Simulation summary

- Ge [Fd-3m, no. 227], B interstitial at the 30° Shockley partial dislocation, Burgers vector 1/6⟨112⟩, line along ⟨110⟩, glide plane (111), core structure: glide set, with its core atoms paired along the line, one defect per 16.1 Å of line: HSE06 on r2SCAN geometries (remark: the same calculation in r2SCAN missed its lab check in Si; an electronic state is unsure) binding energy to the dislocation (positive if they attract, Fermi level at mid-gap, charge -1 at the core and +1 in the bulk) 1.71 eV, binding energy to the dislocation (positive if they attract, charge +1) 1.11 eV, binding energy to the dislocation (positive if they attract, charge -1) 1.96 eV
- HfSiO4 glass, reaction Hf-O + CH3OH → Hf-OCH3 + H-O of one molecule with one Hf-O bond, bond selected as typical, Hf–O distance 2.02 Å, first shell of 6 O for the attacked Hf and 3 Hf for the leaving O, Hf–O–Hf angles involving the bond 113°, 147°: PBE0-D3(BJ) on r2SCAN+rVV10 geometries (remark: not checked against measurements; a learned potential made the glass; other bonds change too; the search is unsure in glasses with a metal) energy of the molecule beside the bond before it reacts (relative to the free gas and the empty glass) 0.20 eV
- gaseous Ru(CO)3(NH3), name: amminetricarbonylruthenium: G0W0@ωB97X-D3(BJ)//ωB97X-D3(BJ) (remark: not checked against measurements) binding energy of occupied level 1 (counted from the highest, with levels of like energy grouped) 7.3 eV, binding energy of occupied level 2 (counted from the highest, with levels of like energy grouped) 7.6 eV, binding energy of occupied level 3 (counted from the highest, with levels of like energy grouped) 8.2 eV, binding energy of occupied level 4 (counted from the highest, with levels of like energy grouped) 9.2 eV, binding energy of occupied level 5 (counted from the highest, with levels of like energy grouped) 13.2 eV, binding energy of occupied level 6 (counted from the highest, with levels of like energy grouped) 13.7 eV
- interfacial Ga in the Cu(111)/Ti-TiN(111) coincidence interface (Ti-terminated TiN), area per solute 0.66 nm², supercell with 4:3 surface cells, rotation angle 30°, in-plane strains in TiN of -2.4% and -2.4%: r2SCAN (remark: not checked against measurements; an idealized interface, with no sites tried inside the TiN; the conductor would break within itself first) free-surface segregation energy from a substitutional site in bulk Cu (negative if bound) (solute on the Cu fracture surface) -0.47 eV
- ZnO, Al–Ag complex (Al_Zn–Ag_Zn), charge state +1, total spin 1/2, approximate point group C1: DD-PBE0 on HSE06 geometries net spin on all the Ag atoms 0.42 electrons, net spin on all the Al atoms 0.00 electrons, net spin on all the O atoms 0.56 electrons, net spin on all the Zn atoms 0.02 electrons
- reaction ScCp2Cl* → ScCp2* + Cl* on Al/Sc-terminated Al3Sc(111) precovered with 10.3 Sc per nm², 2.03 nm² surface supercell: r2SCAN+rVV10//rev-vdW-DF2 (remark: the same calculation in rev-vdW-DF2 missed its lab check on clean surfaces' barriers; the program warned about an electronic state; an adsorbed state may be short-lived; it may split as it lands; may include the slab's own magnetism) activation barrier from the adsorbed reactant 0.08 eV
- Al(C2H5) adsorbed on Al-terminated Ni2Al3(10-11): RPBE//rev-vdW-DF2 (remark: the same calculation in rev-vdW-DF2 missed its lab check) formation energy (against Al(s), CH4(g) and H2(g)) 1.05 eV
- zinc-blende SiGe, P–P complex (P_Si–P_Ge), an ordered alloy, charge +1, spin 1/2, about C3v symmetry, nucleus: Si with 4 Ge at 2.39 to 2.40 Å, 3.87 Å from the atom with the most spin, mean of 3 alike: HSE06 (remark: rough, as it's sensitive to the k-mesh; the isotropic part lacks core polarization) isotropic ²⁹Si hyperfine coupling a -20.6 MHz, axial ²⁹Si hyperfine coupling b (A∥ = a + 2b) -1.68 MHz